Task: estimate the r2SCAN with HSE06 band edges result for Be vacancy in Be4Te3Se (P-4m2) (site 2g at 0 0.5 0.61, in the growth that favours it most) (remark: further charges may be stable).
Answer: formation energy in the -1 charge state with the Fermi level at the valence band maximum 2.18 eV and formation energy in the -2 charge state with the Fermi level at the valence band maximum 3.17 eV

Task: estimate the r2SCAN with HSE06 band edges result for S on O's site in K3(SeO4)F (I4/mcm) (remark: further charges may be stable).
Answer: (2+/1+) double donor level above the valence band 1.12 eV, (2+/1+) double donor level below the conduction band 5.09 eV, (1+/0) donor level above the valence band 1.22 eV and donor ionization energy (1+/0) 5.00 eV

Task: estimate the r2SCAN+rVV10 result for the ordered Mg0.5Zn0.5Se(11-20) surface (P3m1) (terminated by MgZnSe2 over MgZnSe2).
Answer: specific surface energy 0.53 J/m^2

Q: What does r2SCAN meta-GGA give for CrGa4 (Im-3m)?
A: The formation energy per atom is -0.10 eV per atom.

Task: estimate the r2SCAN+rVV10 result for the Cs3SbS3(210) surface (P2_13) (terminated by Cs over 2 S).
Answer: isotropic part of the surface stress tensor (positive for tension) 0.0 N/m

Task: estimate the HSE06 hybrid DFT result for Sb(i) in ordered Ga0.8Al0.2Sb (R3m) (remark: further charges may be stable).
Answer: (1+/1−) transition level above the valence band 0.56 eV and (1+/1−) transition level below the conduction band 0.40 eV

Task: estimate the HSE06 hybrid DFT result for S on O's site in α-quartz GeO2 (P3121) (remark: further charges may be stable).
Answer: (4+/2+) transition level above the valence band 1.50 eV, (4+/2+) transition level below the conduction band 4.09 eV, (2+/1+) double donor level above the valence band 1.56 eV, (2+/1+) double donor level below the conduction band 4.04 eV, (1+/0) donor level above the valence band 1.58 eV and donor ionization energy (1+/0) 4.01 eV

Task: estimate the r2SCAN meta-GGA result for a neutral Cu vacancy in Cu4O(PO4)2 (P-1) (site 2i at 0.39 0.61 0.76, Cu-rich).
Answer: unrelaxed defect formation energy 4.06 eV and change in total magnetic moment 1.1 μ_B

Q: What does r2SCAN meta-GGA give for the Zr8Co2N(100) surface (C2/m) (terminated by Zr over N and, on the other side, terminated by Zr over Zr and Co)?
A: The avg. surface energy γs is 1.76 J/m^2 and the directionally averaged mean tensile surface stress f is 1.0 N/m.

Q: What does HSE06 hybrid DFT give for N(O) in YCuW2O8 (P-1) (site 2i at 0.46 0.3 0.52) (remark: further charges may be stable)?
A: The acceptor ionization energy (0/1−) is 0.54 eV and the (0/1−) acceptor level below the conduction band is 1.82 eV.

Q: What does r2SCAN+rVV10 give for NaGa2UBr8 (P2/m)?
A: The volume is 32.4 Å³ per atom.

Task: estimate the r2SCAN+rVV10 with HSE06 band edges result for V(Mg) in ordered Mg0.2Cd0.8Se (I-4) (remark: further charges may be stable).
Answer: (1−/2−) double acceptor level above the valence band 1.04 eV and (1−/2−) double acceptor level below the conduction band 0.90 eV

Task: estimate the r2SCAN+rVV10 with HSE06 band edges result for In vacancy in BiInS3 (Pnma) (remark: further charges may be stable).
Answer: (3+/1+) transition level above the valence band 0.67 eV, (3+/1+) transition level below the conduction band 1.51 eV, (1+/3−) transition level above the valence band 1.30 eV and (1+/3−) transition level below the conduction band 0.88 eV

Task: estimate the r2SCAN meta-GGA result for V(Sb)[0] in ordered GaSb0.125As0.875 (F-43m) (Sb-rich).
Answer: ΔEf 2.99 eV

Task: estimate the r2SCAN+rVV10 result for the MgCd2Se2S(100) surface (Cmc2_1) (terminated by CdSe over MgS).
Answer: calculated surface electronic gap 1.96 eV

Task: estimate the r2SCAN+U result for a configurationally random alloy of Mg0.5Ni0.5TiO3 (R-3).
Answer: volume 10.2 Å³ per atom

Task: estimate the HSE06 hybrid DFT result for the (100) surface of Y2WO6 (P2/c) (ending in half a plane of YO2 over O, from the bulk band edges).
Answer: electron affinity (EA) 2.84 eV

Task: estimate the r2SCAN+rVV10 result for the (10-10) surface of Cs3Nb2Cl9 (P63/mmc) (ending in half a plane of CsCl over 2 Cl, CsNb, Cl, 2 Cl, Cl, CsNb, 2 Cl and CsCl, from the bulk band edges).
Answer: E_vac − E_VBM 4.19 eV

Task: estimate the r2SCAN meta-GGA result for a neutral Zn vacancy in Y6Zn23 (Fm-3m) (site 32f at 0.12 0.12 0.12, Zn-rich).
Answer: ΔEf 0.76 eV

Task: estimate the HSE06 hybrid DFT result for Br(Se) in cinnabar-type mercury selenide (remark: further charges may be stable).
Answer: (1+/0) donor level above the valence band 1.41 eV and donor ionization energy (1+/0) 0.01 eV

Task: estimate the r2SCAN+rVV10 with HSE06 band edges result for Mg(Sn) in Cu2MgSnTe4 (I-42m) (remark: further charges may be stable).
Answer: number of singly occupied orbitals in the -1 charge state 1 and number of singly occupied orbitals in the -2 charge state 0.00

Task: estimate the HSE06 hybrid DFT result for Cu(i)-Ca(Al) in α-alumina (remark: Ca_Al–Cu_i(+3) may not be converged).
Answer: binding energy (p-type limit, EF = Ev, isolated defects minus complex) -0.23 eV

Q: What does HSE06 hybrid DFT give for S(O) in Ta2O5 (tantalum pentoxide) (Cm) (site 2a at 0.59 0 0.37) (remark: further charges may be stable)?
A: The (4+/0) transition level above the valence band is 2.22 eV and the (4+/0) transition level below the conduction band is 2.41 eV.

Task: estimate the r2SCAN with HSE06 band edges result for Sm on Dy's site in Dy2OS2 (Pnma) (site 4c at 0.04 0.25 0.21, in the growth that favours it most).
Answer: energy of defect formation with the Fermi level at the gap centre 0.14 eV

Task: estimate the r2SCAN with HSE06 band edges result for Li(Mg) in Mg6TiO8 (Fm-3m) (remark: further charges may be stable).
Answer: acceptor ionization energy (0/1−) 1.27 eV and (0/1−) acceptor level below the conduction band 4.20 eV

Task: estimate the r2SCAN meta-GGA result for the Ba2TmCu3O6(102) surface (P4/mmm) (terminated by a half layer of Tm over O) (remark: 4f levels left out).
Answer: isotropic part of the surface stress tensor (positive for tension) 0.2 N/m

Task: estimate the HSE06 hybrid DFT result for the BaRh2Si9(001) surface (C2/c) (terminated by Si over 2 Si, from the bulk band edges).
Answer: electron affinity (EA) 4.13 eV

Q: What does HSE06 hybrid DFT give for the dysprosium aluminate perovskite(001) surface (terminated by 2 O over O, from the bulk band edges) (remark: 4f levels left out)?
A: The E_vac − E_VBM is 7.60 eV.

Q: What does HSE06 hybrid DFT give for Li(Cd) in CdSiAsP (I2_12_12_1)?
A: The (1+/0) donor level above the valence band is 0.01 eV, the donor ionization energy (1+/0) is 1.84 eV, the acceptor ionization energy (0/1−) is 0.03 eV and the (0/1−) acceptor level below the conduction band is 1.82 eV.

Q: What does r2SCAN meta-GGA give for the VCr2Ga(011) surface (Ama2) (terminated by a half layer of Cr over Cr2Ga and, on the other side, terminated by a half layer of Cr over VCrGa)?
A: The avg. surface energy γs is 1.98 J/m^2 and the directionally averaged mean tensile surface stress f is 1.0 N/m.

Q: What does HSE06 hybrid DFT give for interstitial Bi in YBiSe3 (P21/m) (remark: further charges may be stable)?
A: The (3+/1+) transition level above the valence band is 1.37 eV and the (3+/1+) transition level below the conduction band is 0.54 eV.

Q: What does r2SCAN meta-GGA give for the ordered ZnGe0.5Si0.5N2(001) surface (P2_1) (terminated by N over ZnGe)?
A: The specific surface energy is 2.01 J/m^2.